r2SCAN + SOC run on NaBCl₄ (I4̄2m) finished: hole-band spin splitting = 0.00 meV, conduction-band spin splitting = 0.00 meV
r2SCAN + SOC run on C₉H₁₄F₆N₃P (P1̄) finished: hole-band spin splitting = 0.00 meV, linear-in-k valence-band spin-splitting parameter = 0.00 eV Å, conduction-band spin splitting = 0.00 meV, conduction band spin splitting parameter αc = 0.00 eV Å